[r2SCAN+U] MgUF6 in Fm-3m: energy above hull = 53 meV/atom, density = 4.31 g/cm³
[DFT (r2SCAN)] ordered PdSe₀.₅S₀.₅ in P4̄m2: elastic constant (C11) = 137 GPa, elastic constant (C12) = 45.7 GPa, elastic constant (C13) = 93.9 GPa, elastic constant (C33) = 222 GPa, elastic constant (C44) = 9.4 GPa, elastic constant (C66) = 5.9 GPa
[DFT (r2SCAN)] Mn1 S1 Se4 Zn4 in Imm2: mean Bader charge (Zn) = 0.85 e, mean Bader charge (Mn) = 1.18 e, mean Bader charge (Se) = -0.87 e, mean Bader charge (S) = -1.10 e
[DFT (r2SCAN)] tavorite-type LiMg(SO₄)F: bulk over shear modulus = 1.90, longitudinal sound speed = 6.27 km/s, transverse sound speed = 3.49 km/s, mean sound speed = 3.88 km/s, Debye temperature = 521 K, minimum lattice thermal conductivity = 1.5 W/(m K)
[hybrid DFT (HSE06)] Ru3 W1 in P6₃/mmc: computed band gap = 0.0 eV
[hybrid DFT (HSE06)] Cl12 Mo1 Se2 in Fdd2: computed least direct gap = 1.52 eV
[DFT (r2SCAN)] Ag3 Ba2 Mg5 in Ibam: nearest neighbours (Mg–Ag) = 2.79 Å, nearest neighbours (Ba–Ag) = 3.56 Å
[DFT (r2SCAN)] C2 P1 Sn1 Ti4 in P6̄m2: permittivity at 633 nm (ε1) = 2.2, permittivity at 633 nm (ε2) = 19